Computed values

Within r2SCAN+rVV10, the etch step (*O)SiF3 + COF2(g) → *OCOF + SiF4(g) (COF2 breaking the last Si-O back bond; once the site has reacted with 2 HF) on amorphous SiO2 with 4.1 F per nm² (at the Si that starts bonded to F at 1.56, F at 1.57, F at 1.57 and O at 1.60 Å, whose 1.60 Å bond breaks, 1.45 nm² cell) (remark: one edge is a state of the slab's back; one patch of a glass that a learned potential made; one site of one small amorphous model; the surface is metastable, as it has a lower form) is found to have a lowest unoccupied level of the slab (after the step, with any gaseous product gone, relative to vacuum) of -2.28 eV.